Simulation summary

formula; case; functional; remark; log10 of the first-order rate constant for reaction of the adsorbed species, in s⁻¹, at 250 °C
α-cristobalite SiO2(101) with 4.9 OCH3 per nm²; "reaction SiMe3(NMe2) → SiMe3* + NMe2* (opening one of the surface's Si-O bonds; SiMe3(NMe2) = (dimethylamino)trimethylsilane), 1.63 nm² cell, gas at 10 Pa"; transition-state theory on ωB97M-V//r2SCAN+rVV10; "r2SCAN+rVV10 missed its lab check on sticking probabilities; a lower path may exist; a lower, reacted state exists; with estimated vibrations"; -19.8